Computed values

| crystal | system | functional | remark | Arrhenius activation energy for the forward reaction (250 °C) [eV] | log10 of the forward reaction rate constant in s⁻¹, T = 250 °C | log10 of the site-normalised forward rate (s⁻¹) at 250 °C, reverse step neglected |
|---|---|---|---|---|---|---|
| bare Ru(0001) | reaction C8H20NSi* → CH2* + C7H18NSi* at a full inhibitor layer of butyl(dimethylamino)dimethylsilane (bound by SiMe2(nBu)(NMe2) → SiC8H20N* + ½ H2; 1.9 per nm²), 1.57 nm² cell | transition-state theory on optB88-vdW//r²SCAN+rVV10 | r2SCAN+rVV10 missed its lab check on layers' densities and losses; with estimated vibrations | 0.32 | 9.6 | 9.6 |
| bare TiN(100) | reaction C4H12NSi* → CH3* + C3H9NSi* at a full inhibitor layer of bis(dimethylamino)dimethylsilane (bound by SiMe2(NMe2)2 → SiC4H12N* + C2H6N*; 1.1 per nm²), 1.78 nm² cell | transition-state theory on optB88-vdW//r²SCAN+rVV10 | r2SCAN+rVV10 missed its lab check on layers' densities and losses; with estimated vibrations | 1.73 | -3.6 | -3.6 |